Formula	Symmetry	System	Functional	Remark	Result
ordered Sn0.5Ge0.5S0.25Se0.75	#160	neutral antisite S on the Sn sublattice (next to 3 Se), 32-atom cell, from the pure elements	DFT (LDA)	doubtful: it includes the strain energy of another functional's geometry	energy of formation 1.97 eV
CuSn4	#68	(110) surface plane, 5.5 Å film	DFT (PBEsol)	-	electron work function 4.35 eV
Fe2Co3	#139	(001) surface plane, 21.2 Å film	DFT (PBE)	-	magnetic moment 2.12 Bohr magnetons per atom
Hf2TiCN2	#156	-	r2SCAN+rVV10	-	DOS near EF (about ±0.4 eV) 0.289 states/eV per atom
SrSnP	P4/nmm	-	DFT (PBEsol)	-	formation enthalpy -0.77 eV/atom
SiO2	P21	(100) surface, 13.1 Å film	DFT (PBE)	-	average nearest-neighbor distance ⟨dNN⟩ 1.603 angstrom; film thickness measured between the outermost atomic centers 12.01 angstrom; minimum atomic pair distance r_min 1.545 angstrom
beta-Ti3Au	Pm-3n	Ag substituting for Au, 12.5% Ag	DFT (r2SCAN)	-	lattice parameter a 5.091 angstrom; average distance from the dopant site to its 12 nearest neighbors 2.860 angstrom; atomic volume change ΔΩ/Ω0 0.186 %
Al3In3P4As2	#8	-	PBE+D3(BJ)+SOC	doubtful: it includes the strain energy of another functional's geometry	formation enthalpy -0.33 eV/atom